YGe2Si6O (R-3m)
functional: r2SCAN
shear modulus: 67 GPa
Young's modulus: 163 GPa

ThRu4B4 (I4_1/acd)
functional: r2SCAN
shear modulus: 142 GPa
Young's modulus: 360 GPa

rutile TaO2 (P42/mnm)
functional: r2SCAN
shear modulus: 115 GPa
Young's modulus: 302 GPa

YbNiC2 (Amm2)
functional: PBEsol
shear modulus: 96 GPa
Young's modulus: 237 GPa

W2CuGaAl4 (P222_1)
functional: r2SCAN
shear modulus: 114 GPa
Young's modulus: 278 GPa

half-Heusler MnCoSb (F-43m)
functional: r2SCAN
shear modulus: 61 GPa
Young's modulus: 153 GPa

wurtzite magnesium selenide (P6_3mc)
functional: r2SCAN+rVV10
shear modulus: 17 GPa
Young's modulus: 45 GPa

Co2Mn5O8 (P2_1)
functional: r2SCAN+U
shear modulus: 22 GPa
Young's modulus: 61 GPa

KCoMn2O6 (P-1)
functional: r2SCAN+U
shear modulus: 50 GPa
Young's modulus: 132 GPa

DyYbMg6 (P4/mmm)
functional: r2SCAN
shear modulus: 27 GPa
Young's modulus: 66 GPa

Mg9Fe3Al8Si12O48 (C2)
functional: r2SCAN+U
shear modulus: 95 GPa
Young's modulus: 242 GPa

Be2SnGeP4 (P2221)
functional: r2SCAN
shear modulus: 61 GPa
Young's modulus: 148 GPa

LuHf3C4 (Cmmm)
functional: r2SCAN
shear modulus: 160 GPa
Young's modulus: 385 GPa

Rb2BeSnTe4 (C2/c)
functional: r2SCAN+rVV10
shear modulus: 9 GPa
Young's modulus: 23 GPa

Ti4V3SbO18 (P1)
functional: r2SCAN
shear modulus: 87 GPa
Young's modulus: 218 GPa

LiPdH2 (P4/mmm)
functional: r2SCAN
shear modulus: 41 GPa
Young's modulus: 105 GPa

LuMn4CuBe9As10 (Cm)
functional: r2SCAN
shear modulus: 48 GPa
Young's modulus: 121 GPa

MnAg3 (P4/nmm)
functional: r2SCAN
shear modulus: 35 GPa
Young's modulus: 93 GPa

Bi6RuO12 (P-1)
functional: r2SCAN
shear modulus: 25 GPa
Young's modulus: 69 GPa

La2IrSi (Amm2)
functional: r2SCAN
shear modulus: 18 GPa
Young's modulus: 49 GPa

germanium selenide (R-3m)
functional: r2SCAN+rVV10
shear modulus: 22 GPa
Young's modulus: 54 GPa

HfFe4P12 (Im-3)
functional: r2SCAN
shear modulus: 134 GPa
Young's modulus: 319 GPa

CaAl3(NO2)F12 (R-3m)
functional: r2SCAN+rVV10
shear modulus: 37 GPa
Young's modulus: 89 GPa

KB18N18(N3) (Pm)
functional: r2SCAN+rVV10
shear modulus: 77 GPa
Young's modulus: 188 GPa